r2SCAN+rVV10 gives the band of the skeletal bend at CH bonded to two C and Hf (mixed with the bend of CH bonded to two C and Hf; skeletal bend at Hf bonded to five C and three O; the higher in wavenumber of 2 such; 2 modes per cell) at the reacting site before the step O-Hf(C5H5)(OH)2* + H2O → O-Hf(OH)3* + CpH (earlier: HfCp(NMe2)3 binds at O-H and loses NMe2 as HNMe2, then H2O replaces the grafted group's NMe2 with OH, releasing HNMe2 (twice)) on α-cristobalite SiO2(101) surface with 4.9 single silanol groups per nm² (simulation cell of 1.6 nm²) (remark: not checked against measurements) an infrared intensity I_⊥ (per cell, field perpendicular to the surface plane) of 0.4 km/mol. rev-vdW-DF2 predicts that the band of the skeletal bend at C bonded to two C and Si (mixed with the skeletal bend at CH bonded to two C; one mode per cell) at the reacting site after the step Si-H* + SiPh(OMe)3 → Si-SiPh(OMe)2* + MeOH on Si(100)-(2×1), with one H on each dimer atom (1.2 nm² cell) (remark: not checked against measurements; the product may have lower forms) has an infrared intensity I_⊥ (per cell, field perpendicular to the surface plane) of 0.2 km/mol.